Simulation summary

With HSEsol, we obtain for the (112̄0) facet of In₃PAsSb in P3m1, trigonal (8.9 Å film) an E_vac − E_VBM of 5.32 eV.

Calculations on the (11-20) surface of InGaAlAs3 in P3m1 (4.2 Å film) with HSE yield an E_vac − E_VBM of 5.76 eV.

Calculations on the (100) surface of LaCuOSe in P4/nmm (6.0 Å film) with HSE03 yield an E_vac − E_VBM of 3.82 eV.

Calculations on a 2D sheet of Pb₃GeSe₄ with r²SCAN (remark: doubtful) yield an E_vac − E_VBM of 4.44 eV.

Calculations on a 2D sheet of GeBi₂Te₄ in R3̄m, rhombohedral (2 layers) with PBE+SOC yield an E_vac − E_VBM of 4.75 eV.

With GGA-PBE, we obtain for the (101̄0) facet of caesium cadmium bromide in P6₃/mmc, hexagonal (6.6 Å film) an E_vac − E_VBM of 5.81 eV.

With optB88-vdW, we obtain for the (110) facet of rock-salt scandium mononitride (9.6 Å film) an E_vac − E_VBM of 3.74 eV.

Calculations on the (11-20) surface of GaAlO3 in R-3 (4.9 Å film) with PBE+D3(BJ) yield an E_vac − E_VBM of 6.86 eV.

With r2SCAN+D3(BJ)-ATM, we obtain for the (112̄0) facet of Zr₂IrAuSn₂ in R3m, rhombohedral (4.5 Å film) an E_vac − E_VBM of 4.17 eV.

Calculations on the (0001) facet of α-quartz beryllium fluoride (10.4 Å film) with GGA-PBE yield an E_vac − E_VBM of 8.91 eV.

With PBEsol+D3(BJ), we obtain for the (0001) facet of indium(III) sulfide in R3̄c, rhombohedral (6.0 Å film) an E_vac − E_VBM of 5.96 eV.

Calculations on the (010) surface of SnSiO4 in Cmmm (12.8 Å film) with SCAN yield an E_vac − E_VBM of 7.57 eV.

With GGA-PBEsol, we obtain for the (112̄0) facet of BaAg₂S₂ in P3̄m1, trigonal (4.3 Å film) an E_vac − E_VBM of 3.91 eV.

With optB88-vdW, we obtain for a 2D sheet of tetragonal stannous oxide (1 layer) an E_vac − E_VBM of 5.29 eV. Experimentally, SnO (P4/nmm) has an ionisation energy of 4.65 eV (film, p-type, measured in air, photoelectron spectroscopy in air).

Calculations on the (100) facet of Ga₂AlAs₃ in Imm2, orthorhombic (8.0 Å film) with r²SCAN yield an E_vac − E_VBM of 5.37 eV.

Calculations on a sheet of ZnSnI5Br with GGA-PBEsol (remark: doubtful) yield an E_vac − E_VBM of 6.10 eV.